Formula & Space group & Case & Theory & Remark & Result \\
\hline
silicon (100)-(2×1) surface with one NH2 group and one hydrogen atom per dimer and the groups lined up on one side of the row & - & band of the wag of NH2 bonded to Si (mixed with the Si-N stretch of NH2 bonded to Si; the higher in wavenumber of 2 such; one mode per cell) at the reacting site after the step N-H* + MoO2Cl2 → N-MoO2Cl* + HCl, lateral cell size 1.2 nm² & PBEsol & the product may have lower forms & harmonic frequency 646 cm⁻¹ \\
β-Si3N4 & P63/m & vacancy of N next to interstitial H, charge +2, Cs symmetry, local vibrational mode: the only one & HSE06 at r²SCAN's lattice & - & harmonic vibrational frequency 1213 cm⁻¹ \\